Calculated properties

According to r2SCAN meta-GGA, InAg2Y2 (space group #127) has a reflectance dip wavelength of 400 nm and a reflectance at the dip minimum of 46 %. According to r2SCAN meta-GGA, InNiY4 (space group #216) has a reflectance dip wavelength of 660 nm and a reflectance at the dip minimum of 50 %. At the r²SCAN+rVV10 level, NbHg2F6 (space group #162) shows a reflectance dip wavelength of 660 nm and a reflectance at the dip minimum of 4 %. At the r2SCAN meta-GGA level, SnPt2Sc (space group #63) shows a reflectance dip wavelength of 440 nm and a reflectance at the dip minimum of 43 %.